DFT results

[HSE06 hybrid DFT] Ge dangling bond (backed by two Ge and one O) with P in place of the Ge near the interface of SiO2 on Ge(001), 0.6 Å into the Ge from interface 1 (remark: one site in one model; not checked against measurements): passivation reaction energy (negative if exothermic) exchanging atoms with black P and Ge (Fermi level at mid-gap of Ge) = -0.50 eV